Calculated properties

We ran rev-vdW-DF2 on Ti(CH3)Cp2 adsorbed on Si-terminated C54-TiSi2(111) (remark: some starts fell apart, so it may be short-lived) and found that its nearest surface Si distance from adsorbate Ti is 2.73 Å, its d_max(Ti-C) within the adsorbate is 2.41 Å and its maximum C-C bond length within the adsorbate is 1.43 Å.